Calculated properties

## amorphous-phase InGaZnO4, O atom (neighbours Ga at 1.91 Å (which has 5 O), Zn at 2.01 Å (4 O), In at 2.17 Å (5 O), In at 2.21 Å (5 O); 2.6 Å from the defect) at an O vacancy (charge +2; the missing O was bonded to 2 In, 1 Ga and 1 Zn; nearest metals In at 2.3 Å, Zn at 2.4 Å, In at 2.5 Å, Ga at 2.8 Å and Zn at 3.3 Å)
r2SCAN ΔSCF results
remark: not checked against measurements; a learned potential made the glass; without the cell's charged background, about 0.2 eV higher per unit of positive charge
O 1s core-level binding energy shift relative to the O average in the defect-free film: 1.11 eV

## hydroxylated monoclinic HfO2 (-111) facet with 2.3 terminal OH and 2.3 μ-OH groups per nm², O atom (bonded to C, and to Hf of the surface; O-C 1.27 Å, O-surface Hf 2.20 Å) of intact adsorbed CoCp(CO)2, θ = 0.76 nm⁻²
HSE06 ΔSCF on r2SCAN+rVV10 geometries results
remark: not checked against measurements; a bond of the surface opens
core-level O 1s binding-energy shift (relative to O bonded to C in gaseous CoCp(CO)2): -2.66 eV

## a-Al2O3 on a-SiO2, O atom (bonded to 2 Al at 1.74 to 1.75 Å with an angle of 107°; 3.7 Å from the defect's centre; 5.4 Å into the amorphous Al2O3 from the interface) at interstitial H (charge -1; 5.4 Å into the amorphous Al2O3 from the interface) in a stack
r2SCAN ΔSCF on HSE06 geometries results
remark: atoms' shifts narrowly missed their lab check; one small model of the interface; includes a wider rearrangement of the stack; atoms move off their sites
O 1s core-level shift with respect to the mean binding energy in the interior of a-Al2O3 without the defect: -1.30 eV

## HfO2/SiO2/Si(001) stack with La doping in the dielectric, O atom (bonded to 1 Si at 1.61 Å and 1 Hf at 1.96 Å with an angle of 133°; 1.3 Å into the amorphous SiO2 from the SiO2/HfO2 interface nearest the channel's lower face) in a stack
HSE06 ΔSCF results
remark: atoms' shifts narrowly missed their lab check; one small model of the interface
O 1s binding energy shift with respect to the average peak position within the amorphous SiO2 on the upper surface of the channel: -1.10 eV

## clean (100) surface of TiN, O atom (bonded to H and C, and to Ti of the surface; donating an H bond to N) of intact adsorbed iPrOH, θ = 0.86 nm⁻²
PBEsol ΔSCF on r2SCAN+rVV10 geometries results
remark: not checked against measurements; the hole is probably overscreened in this small cell
core-level O 1s binding-energy shift (relative to O bonded to H and C in gaseous iPrOH, after adding the adsorbate-free surface's work function): -1.59 eV

## (010)-oriented monoclinic HfO2 between two (001)-oriented TiN electrodes, O atom (bonded to 3 Hf at 2.08 to 2.12 Å; 3.1 Å from the defect's centre; 4.3 Å into the monoclinic HfO2(010) from the electrode's outer plane) at N on O's site (4.3 Å into the monoclinic HfO2(010) from the electrode's outer plane) in a stack
r2SCAN ΔSCF results
remark: atoms' shifts narrowly missed their lab check; one small model of the interface; the stack has a lower, rebuilt form; includes a wider rearrangement of the stack; the shift's zero is unsure by a few tenths of an eV
ΔBE(O 1s) vs. the defect-free m-HfO2(010) mean at 3–5.5 Å from the metal: 0.40 eV

## amorphous Ga-Zn-O with Ga:Zn = 1:2, random atom, defect-free
HSE06 ΔSCF on r2SCAN geometries results
remark: not checked against measurements; a learned potential made the glass
O 1s core-level shift (CLS) from the mean O 1s BE of the defect-free film, maximum across 16 sites: 0.57 eV
intersite spread in the chemical shift of the O 1s photoelectron binding energy (1σ, 16 sites): 0.40 eV
mean O 1s binding-energy shift of the 3 sites coordinated by 2 Ga and 2 Zn, referenced to the mean for O in the defect-free film: 0.23 eV
mean O 1s binding-energy shift of the 4 sites coordinated by 1 Ga and 2 Zn, referenced to the mean for O in the defect-free film: -0.48 eV
mean O 1s binding-energy shift of the 5 sites coordinated by 1 Ga and 3 Zn, referenced to the mean for O in the defect-free film: 0.33 eV
mean Zn 2p core-level binding-energy shift over 4 sites (relative to the Zn mean in the defect-free film): 0.12 eV

## amorphous Ga-Zn oxide (Ga:Zn = 1:5), O atom (of a hydroxyl; neighbours Zn at 2.00 Å (which has 4 O), Zn at 2.11 Å (4 O), Zn at 2.14 Å (4 O); H at 0.972 Å; 0.97 Å from the defect) at interstitial H (charge +1; as a hydroxyl; nearest metals Zn at 2.4 Å, Zn at 2.5 Å, Zn at 2.5 Å, Zn at 2.6 Å and Zn at 2.6 Å)
HSE06 ΔSCF on r2SCAN geometries results
remark: a learned potential made the glass; without the cell's charged background, about 0.2 eV higher per unit of positive charge
O 1s core-level binding energy shift relative to the O average in the defect-free film: 1.49 eV

## wurtzite OZn, Mg_{Zn} defect, charge 0, atom: O with 1 Mg at 1.95 Å and 3 Zn at 1.97 to 1.98 Å, 2.0 Å from the defect
PBEsol ΔSCF on r2SCAN geometries results
remark: such values missed their lab check
O 1s core-level shift (CLS) referenced to the ideal bulk crystal: -0.10 eV

## 2H-MoS2 (P63/mmc), O on S's site next to a vacancy of S, 2H polytype, at the measured lattice, charge 0, atom: O with 3 Mo at 2.04 Å, part of the defect
r2SCAN ΔSCF results
remark: such values missed their lab check
O 1s binding energy minus that of oxygen substituting for sulfur in charge state 0: 0.04 eV
O 1s BE shift due to initial-state effects, relative to the O-on-S defect at q = 0: 0.01 eV
final-state contribution to the O 1s core-level shift relative to O on the S site in charge state 0: 0.03 eV

## nitrided SiO2 on the (0001) and (000-1) faces of 4H-SiC, O atom (bonded to 2 Si at 1.61 to 1.62 Å with an angle of 144°; 4.7 Å from the defect's centre; 3.2 Å into the amorphous SiO2 from the interface at the Si face (0001) of 4H-SiC) at an O vacancy (charge 0; 5.4 Å into the amorphous SiO2 from the interface at the Si face (0001) of 4H-SiC) in a stack
PBEsol ΔSCF on HSE06 geometries results
remark: atoms' shifts narrowly missed their lab check; one small model of the interface
O 1s core-level shift with respect to the mean binding energy in the interior of a-SiO2 without the defect: -0.21 eV
initial-state (IS) core-level shift ΔEIS of O 1s, with the mean binding energy inside the defect-free amorphous SiO2 taken as zero: 0.08 eV
O 1s CLS, screening part (ref. mean line inside defect-free a-SiO2): -0.29 eV

## bare C54-TiSi2(001), O atom (bonded to C, and to Ti of the surface) of intact adsorbed acetylacetone (enol), coverage 0.64 per nm²
PBEsol ΔSCF on r2SCAN+rVV10 geometries results
remark: not checked against measurements; the thin slab distorts; the surface is metastable, as it has a lower form
core-level O 1s binding-energy shift (relative to O bonded to C in gaseous Hacac, after adding the adsorbate-free surface's work function): -1.92 eV